Calculated properties

With r2SCAN, we obtain for MoPN (space group Cmc21) a net moment of 0.0 μB/atom.
With r²SCAN+rVV10, we obtain for PtRb2H3I3 (space group No. 157) a net moment of 0.0 μB/atom.
Calculations on AuAg3O2 (space group No. 166) with r2SCAN yield a net moment of 0.0 μB/atom.
With r²SCAN+rVV10, we obtain for La2Si4CN6 (space group No. 62) a net moment of 0.0 μB/atom.